Computed values

DFT (PBEsol) gives tetragonal As$_3$GaSb$_2$ [I$\bar{4}$m2] (on the lattice of In2GaAs3) a mean distance to the nearest neighbour of 2.531 Å and a mean distance from the Sb site to its 4 nearest neighbours of 2.680 Å.
DFT (PBEsol) predicts that hexagonal AsW [P6$_3$mc] has a density of states within about 0.2 eV of the Fermi level of 0.969 states/eV per atom.
DFT-LDA gives rhombohedral Pb$_7$S$_4$Se$_3$ [R3m] a volume of 26.6 Å³ per atom.
vdW-DF gives Co3GeSi2 [Cmmm] (+2% biaxial strain in the (010) plane, other dimensions held) a net moment of 0.31 μB per atom.